DFT results

## amorphous InGaZnO4 with a low mass density of 4.75 g cm⁻³, O atom (bonded to 2 In and 1 Ga; 3.61 Å from the defect) at an O vacancy holding one H (charge +1; as H on metal; the missing O was bonded to 2 In and 1 Zn; nearest metals In at 1.7 Å, In at 2.4 Å, Ga at 3.1 Å, Zn at 3.3 Å and In at 3.6 Å)
DFT-r2SCAN results
remark: such values missed their lab check; a learned potential made the glass
electric quadrupole coupling constant C_Q of the O-17 nucleus: 4.58 MHz
EFG asymmetry parameter η: 0.58